1. Co2AgSi2 (P4/mbm, tetragonal), fixed Co2CuSi2 cell: LDA density of states within about 0.2 eV of the Fermi energy 0.286 states/eV per atom